First-principles data

## Ga2Sr3P4 (C2/c), P vacancy defect, Wyck. 8f, x/a = 0.16, y/b = 0.08, z/c = 0.58
r²SCAN with HSE06 band edges results
remark: further charges may be stable
transition level above valence band (+3/+2): 0.10 eV
transition level below conduction band (+3/+2): 1.67 eV
transition level above valence band (+2/+1): 0.19 eV
transition level below conduction band (+2/+1): 1.58 eV
transition level above valence band (+1/0): 0.90 eV
transition level below conduction band (+1/0): 0.88 eV

## cubic Sc2O3 (Ia-3), Al dopant on a Sc site neighboring a Mg dopant on a Sc site
PBE0 results
remark: the host may rearrange around Al_Sc–Mg_Sc(+1)
transition level above valence band (+1/0): 0.99 eV

## In2AsP (I-42d), neutral P vacancy defect, P-rich regime
r²SCAN+rVV10 results
unrelaxed formation energy: 2.91 eV
change of net moment: 0.9 μB

## (0 1 3) monoclinic WY2O6 surface, terminated by a half-occupied layer of O, with O beneath
r²SCAN results
filled surface states above valence top: 0.48 eV
tensile surface stress averaged over directions: 2.1 N/m

## WCoLa3O6S3 (P6_3/m), N dopant on an O site
r²SCAN with HSE06 band edges results
remark: further charges may be stable
transition level above valence band (0/-1): 0.50 eV
transition level below conduction band (0/-1): 1.48 eV

## (1 0 0) L21 InAg2Tb surface, terminated by 2 Ag, with TbIn beneath
r²SCAN results
work function: 4.11 eV

## PdSeO3 (P21/m), Cl on O's site, site 4f at 0.3 0.54 0.29
r²SCAN+rVV10 with HSE06 band edges results
remark: further charges may be stable
zero phonon line (electron capture at charge +1): 1.66 eV
relaxation energy (electron capture at charge +1): 0.59 eV
mean phonon energy (electron capture at charge +1): 34 meV
lower bound on the Huang Rhys factor (electron capture at charge +1): 17.3
classical barrier to nonradiative capture (electron capture at charge +1): 0.48 eV
emission peak if radiative (electron capture at charge +1): 1.07 eV

## MnAl (Pmma), (001) surface, ending in Al over 2 Mn
r²SCAN results
tensile surface stress averaged over directions: 1.0 N/m

## Cu2(PO4)F (C2/c), (001) surface, ending in half a plane of Cu over OF, 2 O, Cu, O, P, P, O, Cu, 2 O, OF and 2 Cu
r²SCAN results
empty surface states below conduction bottom: 0.43 eV
tensile surface stress averaged over directions: -0.2 N/m

## trirutile ZnSb2O6, Cl dopant on an O site, Wyck. 4f, x/a = 0.31, y/b = 0.31, z/c = 0
r²SCAN with HSE06 band edges results
transition level above valence band (+1/0): 2.74 eV
transition level below conduction band (+1/0): 0.02 eV

## Fe-langasite Fe3Sr3SbSi2O14
r²SCAN+U results
energy of formation: -2.60 eV/atom

## ullmannite NiSbS, neutral S vacancy defect, S-rich regime
r²SCAN results
defect formation energy: 1.86 eV

## tetragonal TiSrO3, interstitial Ag diffusion, charge state +2, unpaired electrons: 1
HSE06 results
migration barrier (in all three dimensions): 2.08 eV

## Ba2FeO4 (P21/c), (001) surface, ending in Ba over O, from the bulk band edges
HSE06 results
electron affinity: 1.95 eV

## TiIn2O5 (Pnma), native O interstitial, in the growth limit that most favours this defect
r²SCAN with HSE06 band edges results
formation energy with Fermi level at valence band top (charge +2): 0.49 eV
formation energy with Fermi level at valence band top (charge +1): 1.12 eV
formation energy with Fermi level at valence band top (charge 0): 2.58 eV
formation energy with Fermi level at valence band top (charge -1): 5.40 eV
formation energy with Fermi level at valence band top (charge -2): 7.24 eV

## PbTe0.886Se0.114 (Fm-3m), random-alloy phase
r²SCAN+rVV10 results
volume: 33.6 Å³/atom